Simulation summary

β-Ga2O3, v_Ga–N_O pair, 4 O around the Ga site (mean 1.84 Å) and 3 Ga around the O site (mean 1.87 Å), M = 1 μ_B for charge -1, 0 μ_B for charge -2, charge -1 in its metastable form; DD-r²SCAN + one-dimensional multiphonon theory with HSE06 coupling (remark: one charge is never the lowest (negative U); such values missed their lab check badly, and real capture can be far faster); σ_n (direct multiphonon, 300 K, q = -1) 8.2e-18 cm²
4H-SiC [P63mc], Cl_C–C_Si pair, hk configuration, C(h) and Si(k) sites, total magnetic moment 0 μ_B for q = +1 and 1 μ_B for q = 0; r²SCAN + one-dimensional multiphonon theory with HSE06 coupling (remark: depends on the cell's size; from an extrapolated curve; near or past the s-wave limit, so it only shows fast capture; such values missed their lab check badly, and real capture can be far faster); σ_n (direct multiphonon, 300 K, q = +1) 3.7e-13 cm²
monoclinic HfO2, v_O–C_O pair, 4-fold Hf-coordinated O site (mean distance 2.20 Å) and 3-fold Hf-coordinated O site (mean distance 2.08 Å), total magnetic moment 1 μB for q = -1 and 0 μB for q = -2, metastable configuration for q = -2; r²SCAN + one-dimensional multiphonon theory with HSE06 coupling (remark: such values missed their lab check badly, and real capture can be far faster); σ_n (direct multiphonon, 300 K, q = -1) 5.3e-19 cm²
diamond cubic Si [Fd-3m], defect pair of a vanadium interstitial and a substitutional Au impurity, total magnetic moment 1 μB for q = +1 and 2 μB for q = 0; r²SCAN + one-dimensional multiphonon theory with HSE06 coupling (remark: may be a broken-symmetry spin state; from an extrapolated curve; other routes probably dominate; such values missed their lab check badly, and real capture can be far faster); hole trapping cross-section at 300 K, direct multiphonon mechanism, trap charge 0 before capture 9.4e-16 cm²
InGaZnO4 [P2/m], v_Ga–Zn_Ga pair, cation-ordered cell, M = 1 μB at charge -1, M = 0 μB at charge -2; DD-r²SCAN + one-dimensional multiphonon theory with HSE06 coupling (remark: one charge is never the lowest (negative U); the spin is unsure; the pair isn't bound at some charges; one vibration describes it poorly; such values missed their lab check badly, and real capture can be far faster); σ_n (direct multiphonon, 300 K, q = -1) 1e-17 cm²
HfZrO4 [Pc], Ag on Hf's site, net spin 0 μB at charge -1 and 1 μB at charge -2; HISS + one-dimensional multiphonon theory with HSE06 coupling (remark: the host also self-traps holes; other routes probably dominate; depends on where the coupling is taken; such values missed their lab check badly, and real capture can be far faster); hole trapping cross-section at 300 K, direct multiphonon mechanism, trap charge -2 before capture 1.4e-17 cm²
wurtzite GaN [P63mc], P on N's site next to a vacancy of N, net spin 0 μB at charge +3 and 1 μB at charge +2; DD-r²SCAN + one-dimensional multiphonon theory with HSE06 coupling (remark: one charge is never the lowest (negative U); from an extrapolated curve; other routes probably dominate; such values missed their lab check badly, and real capture can be far faster); σ_n (direct multiphonon, 300 K, q = +3) 1.9e-24 cm²
BN [F-43m], C_N defect, total magnetic moment 0 μB for q = +1 and 1 μB for q = 0; HISS + one-dimensional multiphonon theory with HSE06 coupling (remark: near or past the s-wave limit, so it only shows fast capture; such values missed their lab check badly, and real capture can be far faster); hole trapping cross-section at 300 K, direct multiphonon mechanism, trap charge 0 before capture 4.1e-14 cm²
alpha-Al2O3 [R-3c], C on O's site next to interstitial H, net spin 0 μB at charge +1 and 1 μB at charge 0; r²SCAN + one-dimensional multiphonon theory with HSE06 coupling (remark: a lower electronic state was found; one vibration describes it poorly; from an extrapolated curve; other routes probably dominate; depends on where the coupling is taken; such values missed their lab check badly, and real capture can be far faster); σ_n (direct multiphonon, 300 K, q = +1) 6.9e-18 cm²
wurtzite AlN [P63mc], Al_i defect, total magnetic moment 1 μB for q = +2 and 0 μB for q = +1; HSE06 + one-dimensional multiphonon theory (remark: one charge is never the lowest (negative U); other routes probably dominate; such values missed their lab check badly, and real capture can be far faster); σ_n (direct multiphonon, 300 K, q = +2) 1.8e-15 cm²; σ_n (direct multiphonon, 150 K, q = +2) 2.3e-15 cm²; σ_n (direct multiphonon, 450 K, q = +2) 2.1e-15 cm²; electron capture coefficient C_n at 300 K by direct multiphonon capture, initial charge state +2 3.9e-08 cm³/s; local Arrhenius activation energy of the electron-capture cross-section σ_n at about 300 K, trap charge +2 before capture 0.00 eV
C [Fd-3m], Ti on C's site, net spin 1 μB at charge +1 and 0 μB at charge 0; HISS + one-dimensional multiphonon theory with HSE06 coupling (remark: such values missed their lab check badly, and real capture can be far faster); hole trapping cross-section at 300 K, direct multiphonon mechanism, trap charge 0 before capture 2.3e-14 cm²
zinc-blende ZnSe, Se_Zn defect, total magnetic moment 0 μB for q = +2 and 1 μB for q = +1; HSE06 + one-dimensional multiphonon theory (remark: the carrier changes its orbital on the way; from an extrapolated curve; other routes probably dominate; such values missed their lab check badly, and real capture can be far faster); σ_n (direct multiphonon, 300 K, q = +2) 3.1e-19 cm²; σ_n (direct multiphonon, 150 K, q = +2) 2.1e-22 cm²; σ_n (direct multiphonon, 450 K, q = +2) 9.2e-18 cm²; electron capture coefficient C_n at 300 K by direct multiphonon capture, initial charge state +2 9.9e-12 cm³/s; local Arrhenius activation energy of the electron-capture cross-section σ_n at about 300 K, trap charge +2 before capture 0.25 eV